We ran DFT (PBEsol) on the (100) surface of PdCuAsO (space group P4/nmm) (5.8 Å film) and found that its work function Φ is 5.04 eV.

When Ir₂ZrSi(001) (space group #63) (d_slab = 10.3 Å) is calculated with r²SCAN+SOC, the work function Φ is 4.48 eV.

We ran HSE06 hybrid DFT on InZn₂Y₈(110) (space group #12) (d_slab = 9.6 Å) and found that its work function Φ is 2.86 eV.

We ran HSE12s on the (11-20) surface of BaMgPdAl (space group R3m) (4.5 Å film) and found that its work function Φ is 3.07 eV.

We ran HSE12 on a (010) film of Ru2Si (about 8 Å thick, with Co for the outermost Ru) (remark: doubtful) and found that its work function Φ is 4.31 eV.

We ran DFT (PBEsol) on SnInPd₄Ca₂(10-10) (space group #164) (d_slab = 7.9 Å) and found that its work function Φ is 3.56 eV.

When Ir₃Ru(11-20) (space group #166) (d_slab = 4.0 Å) is calculated with DFT-LDA, the work function Φ is 4.59 eV.

When ZnPdLa₃(110) (space group #12) (d_slab = 10.4 Å) is calculated with DFT (PBEsol), the work function Φ is 2.92 eV.

We ran r2SCAN meta-GGA on Ni₂HfCa(110) (space group #123) (d_slab = 9.1 Å) and found that its work function Φ is 3.20 eV.

When Cu₅Ag(110) (space group #123) (d_slab = 3.7 Å) is calculated with DFT-LDA, the work function Φ is 4.85 eV.

We ran r2SCAN meta-GGA on AlZn₃(110) (space group #123) (d_slab = 9.8 Å) (remark: doubtful) and found that its work function Φ is 4.58 eV.

When a nanosheet of MoSnSe₄ (space group #8) (number of layers: 1) is calculated with DFT-LDA, the work function Φ is 5.65 eV.